## Ni2AuSn4(11-20) in R-3m, 10.5 Å thin film
HSEsol results
calculated band gap: 0.00 eV

## Sn5S6(010) in C2/m, 16.9 Å thin film
HISS results
calculated band gap: 0.95 eV

## TaNb2Mo5 in I4/mmm
rMS-RPBEl results
calculated band gap: 0.00 eV

## Mg2Y3Au3In in Amm2, (010) surface, 6.5 Å film
PBEsol results
calculated band gap: 0.00 eV

## Al8Si(101) in I4/mmm, 10.8 Å thin film
HSE12 results
calculated band gap: 0.00 eV

## HfPt3Pd4(010) in Immm, 4.0 Å thin film
r2SCAN results
calculated band gap: 0.00 eV

## AlGaP2Te4Se4 in P1
N12-SX results
calculated band gap: 1.59 eV

## HfCo6Si6(10-11) in P6/mmm, 11.0 Å thin film
HSE06 results
calculated band gap: 0.00 eV